Q: What does hybrid DFT (HSE06) give for the Sn–Sn complex ($\mathrm{Sn_{Ge}}$–$\mathrm{Sn_{Ge}}$) in α-Ge?
A: The binding energy of the complex (positive = bound) for Fermi level at the valence band maximum is -0.10 eV, the binding energy of the complex (positive = bound) for Fermi level in the middle of the gap is -0.10 eV, the binding energy of the complex (positive = bound) for Fermi level at the conduction band minimum is -0.10 eV and the binding energy of the complex (positive = bound) for neutral pair from neutral constituents is -0.10 eV.

Q: What does DFT (r2SCAN) give for the (21$\bar{3}$0) face of OZn in P6$_3$mc (terminated by OZn over Zn2O2, from the bulk band edges)?
A: The ionisation energy is 6.13 eV.
Measurements on OZn (zincite, P63mc) find an ionisation energy of 7.8 eV (film, nanostructure, nanocrystalline coating, surface not cleaned in vacuum, XPS valence band edge).

Q: What does r²SCAN+rVV10 give for CdMgTe$_2$ in P$\bar{4}$m2?
A: The volume per atom is 34.0 Å3/atom.

Task: estimate the DFT (r2SCAN) result for the (100) face of BaPd$_2$Sb$_2$ in P4/nmm (terminated by BaPd$_2$Sb$_2$ over BaPd$_2$Sb$_2$).
Answer: half the trace of the surface stress tensor (tensile positive) 1.6 N/m

Q: What does DFT (r2SCAN) give for a random solid solution of Ta$_x$Zr$_{1-x}$Ir$_3$ (x = 0.5) in Pm$\bar{3}$m?
A: The average first-neighbour Ta–Ir interatomic distance is 2.76 Å and the average first-neighbour Zr–Ir interatomic distance is 2.80 Å.

Q: What does r²SCAN+rVV10 with HSE06 band edges give for a Dy self-interstitial ($\mathrm{Dy_{i}}$) in DyPSSe$_3$ in P$\bar{1}$ (defect formation energy minimized over growth conditions) (remark: further charges may be stable)?
A: The formation energy with the Fermi level at midgap is 2.52 eV.

Q: What does r²SCAN+rVV10 give for the (101) face of δ-GeS$_2$ (terminated by S over Ge, S, S, GeS and S, from the bulk band edges)?
A: The ionisation energy is 5.93 eV.

Q: What does DFT (r2SCAN) give for the (110) face of KMgPO$_4$·H$_2$O in Pmn2$_1$ (terminated by H over O and O)?
A: The surface energy γ is 0.52 J m⁻².